AlInPSb (P3m1) | r2SCAN | unit cell dimension a 4.245 Å | cell parameter along the c axis 14.05 Å
AlInS$_{2}$Te (Cm) | r2SCAN+D3(BJ) | conduction-band effective mass 0.27 mₑ
Ge$_{3}$Si$_{4}$Sn (Cmm2), V$_{\mathrm{Ge}}^{×}$ (next to 1 Ge, 2 Si and 1 Sn), 32-atom supercell, elemental reference states | r2SCAN | E$_{f}$ 2.56 eV
InO$_{3}$Ta (C2/m) | r2SCAN | bulk modulus K 37 GPa